Calculated properties

Calculations on the elementary step HI_ad → H_ad + I_ad on the Ru(0001) surface in the presence of 6.9 coadsorbed CH3 per nm² (in-plane cell area 1.02 nm²) with rev-vdW-DF2 (remark: the saddle has no imaginary mode on a rigid slab; the saddle is mainly another motion than the bond's breaking) yield an I-H bond length in the transition state (breaking bond) of 1.71 Å, a net adsorbate charge at the transition state from Bader analysis of 0.12 e and a zero-point vibrational energy correction to the forward reaction barrier of -0.01 eV.

With rev-vdW-DF2, we obtain for the reaction HI* → H* + I* on Si-terminated tetragonal MoSi2(112) precovered with 6.5 I per nm² (1.24 nm² cell) (remark: the layer has a lower arrangement that the search missed; the surface itself rearranges) an I-H bond length in the transition state (breaking bond) of 1.91 Å, a ν‡ (magnitude of the imaginary frequency, fixed slab) of 540 cm⁻¹, a net adsorbate charge at the transition state from Bader analysis of -0.28 e and a zero-point vibrational energy correction to the forward reaction barrier of -0.08 eV.